First-principles data

Formula & Case & Method & Remark & Result \\
\hline
HBr/Si(100) at a coverage of 5.1 HBr per nm² (starting from the clean p(2×2) buckled-dimer surface) & recoil ejection of SiHBr from the surface, kick along the outward normal to the group SiHBr as a whole, which has 2 Si-Si bonds to the surface and whose Si lies 2.12 Å below the highest atom, 1.18 nm² cell at 0 K & PBEsol on r2SCAN geometries & the same calculation in r2SCAN missed its lab check on differences between elements' cohesive energies & energy to remove a neutral SiHBr fragment to infinity without any relaxation 4.26 eV \\
amorphous SiO$_2$ with 2.1 OSiMe3/nm² and 2.1 OH/nm² & recoil ejection of Si(CH3)3 from the surface, kick along the outward normal to the group Si(CH3)3 as a whole, which has 1 Si-O bond to the surface and whose Si lies 2.09 Å below the highest atom, 1.45 nm² cell at 0 K & r2SCAN meta-GGA & not checked against measurements; a learned potential made the glass & energy to remove a neutral Si(CH$_3$)$_3$ fragment to infinity without any relaxation 6.07 eV \\
(110)-oriented molybdenum with 21.5 × 10¹⁴ hydrogen atoms/cm² added to its bare surface & recoil ejection of H from the surface, kick along the outward normal to the H atom, which has 2 H-Mo bonds to the surface and is outermost, 0.84 nm² cell at 0 K & r2SCAN+rVV10 on r2SCAN geometries & the same calculation in r2SCAN missed its lab check on differences between elements' cohesive energies & unrelaxed removal energy of neutral H (all atoms fixed) 2.68 eV \\
fluorinated monoclinic HfO2(001), with 7.6 bridging F per nm², then modified (added HF: 0.9 per nm²) & recoil ejection of F from the surface, kick along the outward normal to the F atom, which has 1 F-Hf bond to the surface and is outermost, 1.06 nm² cell at 0 K & HSE06 on r2SCAN geometries & not checked against measurements & unrelaxed removal energy of neutral F (all atoms fixed) 7.04 eV \\
(111)-oriented aluminum with 3.6 × 10¹⁴ oxygen atoms/cm² added to its bare surface & recoil ejection of AlO from the surface, kick along the outward normal to the group AlO as a whole with ligands that it shared with its neighbours, which has 6 Al-Al, 1 Al-O and 2 O-Al bonds to the surface and whose Al lies 0.61 Å below the highest atom, 0.83 nm² cell at 0 K & r2SCAN meta-GGA & this method missed its lab check on differences between elements' cohesive energies & energy to remove a neutral AlO fragment to infinity without any relaxation 7.90 eV \\
pristine TiN(100) after an uptake of 11.2 H atoms nm⁻² & recoil ejection of TiH from the surface, kick along the outward normal to the group TiH as a whole, which has 4 Ti-N and 1 Ti-H bonds to the surface and whose Ti lies 2.67 Å below the highest atom, 0.71 nm² cell at 0 K & RPBE on r2SCAN geometries & not checked against measurements & energy to remove a neutral TiH fragment to infinity without any relaxation 7.28 eV \\